formula  case  theory  upward displacement of the GaF after 11.8 fs [Å]  upward displacement of the GaF after 22.3 fs [Å]  upward displacement of the GaF after 35.8 fs [Å]  upward displacement of the GaF after 53.8 fs [Å]  upward displacement of the GaF after 77.8 fs [Å]  upward displacement of the GaF after 115.3 fs [Å]
F,H-passivated GaN(10-10) (1 F per outermost Ga, 1 H per outermost N)  recoil ejection of GaF from the surface, kick along the outward normal to the group GaF as a whole, which has 3 Ga-N bonds to the surface and whose Ga lies 1.60 Å below the highest atom, 0.99 nm² cell at 0 K, one trajectory after a recoil of 11.17 eV  r2SCAN molecular dynamics  0.570  1.02  1.51  2.02  2.51  3.02